HSE06 hybrid DFT predicts that the Ni_Sb^{0} defect (site 3 of 3) in Ni3La2MgSb4 (P-4m2, tetragonal) (30 atoms per supercell) has a near-Fermi-level density of states (DOS, window half-width ≈ 0.4 eV) of 0.299 states/eV per atom.

SCAN+rVV10 predicts that the O_S defect (next to 1 Nb and 2 Ta) in WNb2TaS8 (Pmm2, orthorhombic) (on 1 of 16 sublattice sites) (remark: doubtful: it includes the strain energy of another functional's geometry) has a substitutional energy of -1.99 eV.